Simulation summary

Task: estimate the DFT (PBEsol) result for CrRh2Te4 (space group C2/m) (-2% biaxial strain in the (100) plane).
Answer: magnetization M 0.39 μ_B/atom